DFT results

[r2SCAN+rVV10] BaAg2AsSe4 (I222) (remark: metallic, and in good metals electrons carry most of the heat): B/G ratio = 3.81, vl = 3.02 km/s, shear-wave speed cs = 1.33 km/s, average elastic wave velocity vm = 1.50 km/s, θD = 150 K, amorphous limit of the lattice thermal conductivity = 0.35 W/mK
[DFT (r2SCAN)] orthorhombic Sc3ZrNi2 (Pmc2_1, no. 26) (remark: metallic, and in good metals electrons carry most of the heat): B/G ratio = 3.06, vl = 5.04 km/s, shear-wave speed cs = 2.40 km/s, average elastic wave velocity vm = 2.70 km/s, θD = 303 K, amorphous limit of the lattice thermal conductivity = 0.78 W/mK